crystal; system; theory; remark; ΔE for filling V_O with ½Cl2 (q = 0 → +1, EF = E_CBM, negative if favorable) [eV]; ΔE for filling V_O with ½Cl2 (q = +2 → +1, EF = E_CBM, negative if favorable) [eV]
chlorine substituting for oxygen in amorphous InGaZnO4; first shell of the O site before the defect is introduced: Zn at 1.91 Å, In at 2.16, 2.16 and 2.29 Å; DD-PBE0; "a learned potential made the glass; not checked against measurements; one site in one model"; -0.66; -2.38